## Mg9Ag11Al4 in Cmmm
DFT-r2SCAN results
average Bader volume of Mg: 6.6 Å³
average Bader volume of Ag: 28.4 Å³
average Bader volume of Al: 14.2 Å³

## La2Rh3IrGa4 in P-4m2
DFT-r2SCAN results
average Bader volume of La: 21.4 Å³
average Bader volume of Rh: 20.1 Å³
average Bader volume of Ir: 22.7 Å³
average Bader volume of Ga: 15.6 Å³

## In$_{3}$Pt$_{4}$La$_{2}$ in Cmce
DFT-r2SCAN results
average Bader volume of La: 21.3 Å³
average Bader volume of Pt: 24.2 Å³
average Bader volume of In: 18.2 Å³

## Zn$_{5}$Rh$_{2}$Ba$_{5}$ in C2/m
DFT-r2SCAN results
average Bader volume of Ba: 31.1 Å³
average Bader volume of Rh: 29.0 Å³
average Bader volume of Zn: 31.5 Å³

## Zn$_{2}$Ag$_{2}$Sr$_{3}$ in C2/m
DFT-r2SCAN results
average Bader volume of Sr: 23.0 Å³
average Bader volume of Ag: 40.0 Å³
average Bader volume of Zn: 28.0 Å³

## MgSn in Pmmn
DFT-r2SCAN results
average Bader volume of Mg: 7.9 Å³
average Bader volume of Sn: 40.5 Å³

## BiAgNaRb in P2$_{1}$/m
r2SCAN+rVV10 results
average Bader volume of Rb: 30.1 Å³
average Bader volume of Na: 11.9 Å³
average Bader volume of Ag: 29.7 Å³
average Bader volume of Bi: 57.3 Å³

## Zn$_{3}$Ag$_{2}$Sr in P6/mmm
DFT-r2SCAN results
average Bader volume of Sr: 19.1 Å³
average Bader volume of Ag: 21.2 Å³
average Bader volume of Zn: 18.6 Å³

## Co$_{3}$Cu$_{3}$Te$_{8}$ in R-3m
DFT-r2SCAN results
average Bader volume of Cu: 15.7 Å³
average Bader volume of Co: 12.0 Å³
average Bader volume of Te: 28.8 Å³

## C$_{14}$H$_{15}$ClN$_{2}$O in P-1
r2SCAN+rVV10 results
average Bader volume of C: 9.9 Å³
average Bader volume of H: 5.3 Å³
average Bader volume of O: 17.0 Å³
average Bader volume of N: 14.7 Å³
average Bader volume of Cl: 35.1 Å³

## AlNi$_{5}$Si in P4/mmm
DFT-r2SCAN results
average Bader volume of Ni: 12.9 Å³
average Bader volume of Al: 5.2 Å³
average Bader volume of Si: 10.4 Å³

## YCs$_{3}$F$_{6}$ in I4/mmm
DFT-r2SCAN results
average Bader volume of Cs: 39.4 Å³
average Bader volume of Y: 12.3 Å³
average Bader volume of F: 19.1 Å³

## IrMg$_{2}$Li in Fm-3m
DFT-r2SCAN results
average Bader volume of Li: 3.5 Å³
average Bader volume of Mg: 6.4 Å³
average Bader volume of Ir: 46.6 Å³

## Ca6Mg5Zn in Cmmm
DFT-r2SCAN results
average Bader volume of Ca: 17.9 Å³
average Bader volume of Mg: 42.1 Å³
average Bader volume of Zn: 43.2 Å³

## GaPd$_{3}$Mn in C2/c
DFT-r2SCAN results
average Bader volume of Mn: 10.6 Å³
average Bader volume of Pd: 16.9 Å³
average Bader volume of Ga: 12.2 Å³

## cryolite-type CuNa$_{3}$F$_{6}$
DFT-r2SCAN results
average Bader volume of Na: 8.1 Å³
average Bader volume of Cu: 7.0 Å³
average Bader volume of F: 14.7 Å³

## SrLuCuSe3 in Cmcm
DFT-r2SCAN results
average Bader volume of Sr: 19.3 Å³
average Bader volume of Lu: 14.2 Å³
average Bader volume of Cu: 14.2 Å³
average Bader volume of Se: 31.6 Å³

## Nb$_{3}$SI$_{4}$Br$_{3}$ in P3m1
r2SCAN+rVV10 results
average Bader volume of Nb: 14.5 Å³
average Bader volume of S: 26.1 Å³
average Bader volume of I: 38.0 Å³
average Bader volume of Br: 31.3 Å³

## Pt$_{6}$BaB$_{3}$ in P1
DFT-r2SCAN results
average Bader volume of Ba: 22.8 Å³
average Bader volume of Pt: 20.1 Å³
average Bader volume of B: 6.9 Å³

## CuTiZr in P4/mmm
DFT-r2SCAN results
average Bader volume of Zr: 19.2 Å³
average Bader volume of Ti: 13.5 Å³
average Bader volume of Cu: 19.0 Å³

## Sc2NbRu3 in Cmmm
DFT-r2SCAN results
average Bader volume of Sc: 9.9 Å³
average Bader volume of Nb: 13.3 Å³
average Bader volume of Ru: 21.2 Å³

## PtMoTi$_{2}$ in P4/mmm
DFT-r2SCAN results
average Bader volume of Ti: 9.7 Å³
average Bader volume of Mo: 19.3 Å³
average Bader volume of Pt: 23.0 Å³

## mercuric chromate in Cmcm
DFT-r2SCAN results
average Bader volume of Hg: 17.7 Å³
average Bader volume of Cr: 7.4 Å³
average Bader volume of O: 15.9 Å³

## Cu2NiSn in Pmmn
DFT-r2SCAN results
average Bader volume of Cu: 12.2 Å³
average Bader volume of Ni: 12.6 Å³
average Bader volume of Sn: 16.7 Å³

## RhLa$_{2}$SrO$_{6}$ in P2$_{1}$/c
DFT-r2SCAN results
average Bader volume of La: 18.7 Å³
average Bader volume of Sr: 15.3 Å³
average Bader volume of Rh: 10.9 Å³
average Bader volume of O: 13.5 Å³

## La$_{6}$CN$_{2}$ in C2/m
r2SCAN+rVV10 results
average Bader volume of La: 31.7 Å³
average Bader volume of C: 17.8 Å³
average Bader volume of N: 15.0 Å³

## Pd$_{3}$RhMn$_{4}$ in Pmmm
DFT-r2SCAN results
average Bader volume of Mn: 11.3 Å³
average Bader volume of Rh: 17.6 Å³
average Bader volume of Pd: 17.8 Å³

## GaZn$_{2}$Ta in P4/mmm
DFT-r2SCAN results
average Bader volume of Ta: 15.8 Å³
average Bader volume of Zn: 13.9 Å³
average Bader volume of Ga: 15.7 Å³

## MnCaB$_{4}$ in Pbam
DFT-r2SCAN results
average Bader volume of Ca: 10.6 Å³
average Bader volume of Mn: 9.8 Å³
average Bader volume of B: 9.4 Å³

## SrCl$_{2}$·2H$_{2}$O in C2/c
r2SCAN+rVV10 results
average Bader volume of Sr: 17.6 Å³
average Bader volume of O: 16.3 Å³
average Bader volume of H: 1.9 Å³
average Bader volume of Cl: 29.7 Å³

## ZrHfSi$_{2}$ in P2$_{1}$/m
DFT-r2SCAN results
average Bader volume of Hf: 14.9 Å³
average Bader volume of Zr: 14.7 Å³
average Bader volume of Si: 19.8 Å³

## Zn$_{3}$Au$_{2}$RhZr$_{3}$ in P-62m
DFT-r2SCAN results
average Bader volume of Zr: 14.4 Å³
average Bader volume of Rh: 20.2 Å³
average Bader volume of Au: 24.1 Å³
average Bader volume of Zn: 15.3 Å³